First-principles data

Ru substituting for Al at the Σ3 (112)[1-10] symmetric tilt grain boundary in L12 Al3Sc (substituting for Al 0.9 Å from the boundary plane, one solute atom per 1.64 nm²) was studied in DFT-r2SCAN (remark: not checked against measurements), where its segregation energy from substitutional solution in the Al3Sc bulk (negative when the solute is bound) equals 0.21 eV.